Calculated properties

When Pm-3m CoGa(110) on P-3m1 Ti2O(01-11) is calculated with r2SCAN+rVV10, the work of separation is 3.26 J/m², the shortest distance across is 2.30 Å and the contact potential is 1.41 eV.

When cubic Fe(100) with a cubic MgO(100) overlayer is calculated with r2SCAN+rVV10 (remark: this method missed its lab check), the static permittivity of the film's bulk crystal along the normal is 9.38 and the electronic permittivity of the film's bulk crystal along the normal is 3.01.

When tetragonal ThOS(001)/tetragonal CdZnTe₂(001) [zincblende (100)] is calculated with r2SCAN+rVV10 with HSE06 band edges, the valence offset (film less substrate) is -1.90 eV and the conduction offset (film less substrate) is -1.58 eV.

When cubic CdSe(100)/tetragonal CdSnAs₂(100), fit 3 is calculated with r2SCAN+rVV10 (remark: not checked against measurements), the valence offset (film less substrate) is -1.07 eV and the conduction offset (film less substrate) is -0.15 eV.

When cubic Cu₃TaSe₄(100) with a cubic LaPt₂(100) overlayer is calculated with r2SCAN+rVV10, the shortest distance across is 2.50 Å and the interface dipole is -1.65 eV.

We ran r2SCAN+rVV10 with HSE06 band edges on tetragonal ZnSnP₂(110)/tetragonal InGaP₂(100) [zincblende (110)] (remark: not checked against measurements) and found that its valence offset (film less substrate) is 0.02 eV and its conduction offset (film less substrate) is -0.04 eV.

We ran r2SCAN with HSE06 band edges on a crystalline MoZrN₂ gate electrode on amorphous ZrO₂, interfacial oxygen 4.5 nm⁻² (remark: a learned potential made the glass; doubtful) and found that its hole barrier is 3.313 eV.

When cubic CoSi₂(111) with a hexagonal WN(0001) overlayer is calculated with r2SCAN+rVV10, the work of separation is 4.92 J/m², the shortest distance across is 2.43 Å and the contact potential is 0.07 eV.

We ran r²SCAN on a Ta₃Rh gate electrode on amorphous HfO₂ (remark: a learned potential made the glass; this method failed a lab check: effective work function on HfO₂) and found that its effective work function is 3.859 eV.

When C2/c Ba2ZnO3(001) on P4mm PbTiO3(100) is calculated with r2SCAN+rVV10, the work of separation is 2.32 J/m², the shortest distance across is 1.84 Å and the interface dipole is -1.83 eV.

When Ta(110) on ZrO2-ended BaZrO3(001) (cubic perovskite structure) is calculated with r2SCAN+rVV10 with HSE06 band edges, the electron barrier is 0.83 eV.

We ran r²SCAN on Ir on a Si(111) substrate and found that its interface energy is -2.45 J/m².

When monoclinic tungsten trioxide-type WO₃(001) covered by Ta(110) is calculated with r2SCAN+rVV10 with HSE06 band edges, the electron barrier is 0.03 eV.

We ran r2SCAN+rVV10 on cubic AlP(110) with a cubic ScPt₃(110) overlayer (remark: this method failed a lab check: work of separation) and found that its work of separation is 3.10 J/m².

We ran r2SCAN+rVV10 with HSE06 band edges on monolayer ZrNCl on Pt(111) (remark: this method failed a lab check: a barrier's change between two contacts, against spectra) and found that its electron barrier is 0.667 eV and its hole barrier is 2.214 eV.

When monoclinic AlGa₃N₄(010) [wurtzite (11-20)]/cubic Xe(111) is calculated with r2SCAN+rVV10 with HSE06 band edges, the valence offset (film less substrate) is 1.84 eV and the conduction offset (film less substrate) is -1.39 eV.